Computed values

| compound | system | theory | remark | bond dissociation energy (BDE) at 0 K [eV] |
|---|---|---|---|---|
| splitting of a free PO2H molecule into neutral P(O)H and O fragments | - | PBE0-D3(BJ)//ωB97X-D3(BJ) | not checked against measurements | 5.77 |
| gas-phase dissociation InMeBr → InMe + Br | - | B2GP-PLYP-D3(BJ)//ωB97X-D3(BJ) | not checked against measurements | 2.25 |
| the gas-phase dissociation ClCO → CO + Cl | - | B2GP-PLYP-D3(BJ)//ωB97X-D3(BJ) | not checked against measurements | 0.31 |
| splitting of a free SO2Cl molecule into neutral SO2 and Cl fragments | - | PBE0-D3(BJ)//ωB97X-D3(BJ) | not checked against measurements | 0.75 |
| splitting of a free TaClBr2 molecule into neutral TaClBr and Br fragments | - | B2GP-PLYP-D3(BJ)//ωB97X-D3(BJ) | not checked against measurements; a ground state's spin is unsure | 4.13 |
| gas-phase dissociation MeCN → CN + CH3 | parent molecule: acetonitrile | ωB97M-V//ωB97X-D3(BJ) | not checked against measurements | 5.54 |
| the gas-phase dissociation IrO2(OH) → IrO2 + OH | - | B2GP-PLYP-D3(BJ)//ωB97X-D3(BJ) | not checked against measurements | 3.64 |
| the gas-phase dissociation RuCl(NH2) → Ru(NH2) + Cl | - | PBE0-D3(BJ)//ωB97X-D3(BJ) | not checked against measurements | 4.13 |
| the gas-phase dissociation GeMeF → GeF + CH3 | - | ωB97M-V//ωB97X-D3(BJ) | not checked against measurements | 2.78 |
| splitting of a free MoHF3 molecule into neutral MoF3 and H fragments | - | CCSD(T)//ωB97X-D3(BJ) | not checked against measurements | 2.43 |
| gas-phase dissociation AsH2Et → AsHEt + H | - | CCSD(T)//ωB97X-D3(BJ) | not checked against measurements | 3.11 |
| the gas-phase dissociation SnEt2Cl2 → SnEt2Cl + Cl | - | ωB97M-V//ωB97X-D3(BJ) | not checked against measurements | 4.08 |
| splitting of a free ReOBr molecule into neutral ReO and Br fragments | - | B2GP-PLYP-D3(BJ)//ωB97X-D3(BJ) | not checked against measurements; a ground state's spin is unsure; lacks the spin-orbit correction | 4.22 |
| the gas-phase dissociation GaMeCl → GaCl + CH3 | - | CCSD(T)//ωB97X-D3(BJ) | not checked against measurements | 0.81 |
| removal of PH3 from gaseous ZrCl4(PH3) to leave ZrCl4 | - | r2SCAN-D4//ωB97X-D3(BJ) | not checked against measurements | 0.38 |
| the gas-phase dissociation ReO2Cl → ReO2 + Cl | - | PBE0-D3(BJ)//ωB97X-D3(BJ) | not checked against measurements | 4.67 |